According to r2SCAN+rVV10, the reaction S-S + CH3OH → S-OCH3 + H-S of one molecule with one S-S bond in amorphous-phase GeS₂ (at one 2.06 Å bond picked as typical, with the attacked S bonded to 1 S and 1 Ge, and the leaving S to 2 S at an angle of 107° to the bond, with the molecule beside it, before it reacts) (remark: a learned potential made the glass) has an internuclear distance r(S–S), attacked atom to leaving atom of 2.04 angstrom, a S–O_mol distance at the attacked S of 3.46 angstrom, a distance between the O of the molecule and the transferred H of 0.97 angstrom and a distance d(S–H) between the leaving and transferred atoms of 5.18 angstrom.